Computed values

With r2SCAN, we obtain for BaY2Zn6 [P6/mmm] a nearest neighbours (Zn–Zn) of 2.46 Å, a nearest neighbours (Y–Zn) of 3.17 Å and a nearest neighbours (Ba–Zn) of 3.27 Å. Calculations on CaRh2Ga9 [P6/mmm] with r2SCAN yield a field gradient Vzz (Ca) of -0.44 ×10²¹ V/m², a field gradient's asymmetry (Ca) of 0.00, a quadrupole coupling size (Ca) of 0.431 MHz and a highest NQR line (Ca) of 0.092 MHz.